First-principles data

At the mBEEF level, YFe<sub>2</sub>Al<sub>2</sub> (space group I4/mmm, no. 139) shows an energy of formation of -0.22 eV/atom.

According to MACE-MPA-0 (machine-learned potential), Sn<sub>5</sub>Se<sub>7</sub> (space group P-3m1, no. 164) (remark: doubtful: it includes the strain energy of another functional's geometry) has an energy of formation of -0.38 eV/atom.

According to DFT (r2SCAN), BaIrGa<sub>2</sub> (space group Cmcm, no. 63) has an energy of formation of -0.61 eV/atom.

According to SevenNet-0 (machine-learned potential), CaCoAgSi<sub>2</sub> (space group I-4m2, no. 119) has an energy of formation of -0.30 eV/atom.

According to DFT (PBEsol), FePt<sub>2</sub>Ga (space group I4/mmm, no. 139) has an energy of formation of -0.39 eV/atom.

According to MS0, HfZrPtCo (space group F-43m) has an energy of formation of -0.80 eV/atom.

According to LAK, NbWIr6 (space group P-6m2) has an energy of formation of -0.53 eV/atom.

At the mBEEF level, BaYSe2H (space group P4/mmm) shows an energy of formation of -1.77 eV/atom.

According to DFT (PBEsol), La<sub>3</sub>CuSiSe<sub>7</sub> (space group P6<sub>3</sub>, no. 173) has an energy of formation of -1.47 eV/atom.

At the DFT (r2SCAN) level, Co<sub>2</sub>InAg<sub>3</sub>Cu<sub>4</sub> (space group Amm2, no. 38) shows an energy of formation of 0.13 eV/atom.

According to DFT (PBEsol), Pb2ZnMoO6 (space group I4/m) has an energy of formation of -1.58 eV/atom.

At the DFT (PBEsol) level, Be4FeGe (space group F-43m) shows an energy of formation of -0.12 eV/atom.

At the DFT (PBEsol) level, NbRuCoAl (space group F-43m, no. 216) shows an energy of formation of -0.47 eV/atom.

According to r²SCAN+rVV10, C<sub>10</sub>H<sub>8</sub>BrP<sub>3</sub>O<sub>2</sub> (space group P2<sub>1</sub>/m, no. 11) (remark: doubtful: it includes the strain energy of another functional's geometry) has an energy of formation of -0.15 eV/atom.

According to DFT (PBEsol), Ti2FeF9 (space group P-3m1) has an energy of formation of -3.04 eV/atom.

According to DFT (PBEsol), Zn2AlNSe2 (space group Cmc21) has an energy of formation of -0.73 eV/atom.

According to DFT (PBEsol), YZnIn<sub>2</sub> (space group P4/nmm, no. 129) has an energy of formation of -0.36 eV/atom.

According to rSCAN, BaGa<sub>2</sub>SnO<sub>6</sub> (space group P4/mmm, no. 123) (remark: doubtful: it includes the strain energy of another functional's geometry) has an energy of formation of -1.81 eV/atom.

According to hybrid DFT (HSE06), Ru<sub>13</sub>Ir<sub>3</sub> (space group P4/mmm, no. 123) (remark: doubtful: it includes the strain energy of another functional's geometry) has an energy of formation of 0.37 eV/atom.

According to DFT (LDA), Y<sub>2</sub>Ru<sub>3</sub>Cu (space group R-3m, no. 166) (remark: doubtful: it includes the strain energy of another functional's geometry) has an energy of formation of -0.24 eV/atom.

At the DFT (r2SCAN) level, Pd6Cu2Zn (space group Fmmm) shows an energy of formation of -0.22 eV/atom.

At the SOGGA11 level, Zr3SiP (space group Cmcm) shows an energy of formation of -1.10 eV/atom.

According to HSE06+D3(BJ), C10H10AgN2S8 (space group P-1, No. 2) has an energy of formation of 0.02 eV/atom.

At the DFT (PBEsol) level, Ag<sub>2</sub>Al<sub>2</sub>S<sub>3</sub>Te (space group C2, no. 5) shows an energy of formation of -0.62 eV/atom.